Simulation summary

Within rigid-ion Morse (force field), rhombohedral Mg2Sc3AlO8 in R-3m is found to have a bulk modulus of 169 GPa.
tetragonal LiInGeS4 in I-4 was studied in PBEsol+D3, where its bulk modulus equals 32 GPa.
Cr3Si-type Nb3Rh was studied in DFT-PBEsol, where its bulk modulus equals 220 GPa.
cubic LiRhNiGa in F-43m was studied in DFT-PBEsol, where its bulk modulus equals 155 GPa.
Within DFT-PBEsol, tetragonal Fe5GaPb2 in I4/mmm is found to have a bulk modulus of 121 GPa.
IrCoNi2Al4 in I4mm was studied in DFT-r2SCAN, where its bulk modulus equals 196 GPa.
Within DFT-r2SCAN, CuGa2Te4 in I-42m (started as I-42m) is found to have a bulk modulus of 35 GPa.
Within MACE-MPA-0+D3(BJ) (machine-learned potential), monoclinic Sc3SbSe2Te4 in Pm is found to have a bulk modulus of 27 GPa.